DFT results

Compound; Symmetry; experiment; Method; Remark; Formation energy from the elements [eV/atom]
AlN2Sc; P4/mmm; -; r2SCAN; -; -1.65
Si2TaZr; Pm; -; rSCAN; doubtful: it includes the strain energy of another functional's geometry; -0.70
CGe3PbSi3; Pmm2; -; PET-OMat-S (machine-learned potential); -; 0.29
Ga2Ge2Te5; R3m; -; r²SCAN+rVV10; doubtful: it includes the strain energy of another functional's geometry; -0.15
CrMnP2; Pnnm; -; PBEsol; -; -0.57
As3K4; Cmcm; -; r2SCAN; doubtful: it includes the strain energy of another functional's geometry; -0.57
Ba2NiCdC6; Fm-3m; -; MACE-MPA-0 (machine-learned potential); -; 1.86
STeTi; P-6m2; -; PBE+D3(BJ); -; -0.90
Ca2Cl7K3; I4/mmm; -; revPBE+D3(BJ); -; -2.37
PbSe4W; P2/m; -; r²SCAN+rVV10; doubtful: it includes the strain energy of another functional's geometry; -0.28
3C-CSi; -; formation enthalpy = -65.3 kJ/mol (β, cubic, 298 K); r2SCAN; -; -0.36
AlGaN3Sc; P3m1; -; MACE-MPA-0+D3(BJ) (machine-learned potential); -; -1.20